We ran r2SCAN+rVV10 on an SnS-type monolayer of SiTe (uniform polarization reversal at fixed lattice, s is the path length over all atoms) (remark: not checked against measurements) and found that its polar shift of the metal sublattice along the armchair (AC) direction at s = 0.08 Å is 0.31 Å, its polar shift of the metal sublattice along the armchair (AC) direction at s = 0.17 Å is 0.25 Å, its polar shift of the metal sublattice along the armchair (AC) direction at s = 0.26 Å is 0.18 Å, its polar shift of the metal sublattice along the armchair (AC) direction at s = 0.36 Å is 0.10 Å and its polar shift of the metal sublattice along the armchair (AC) direction at s = 0.46 Å is 0.00 Å.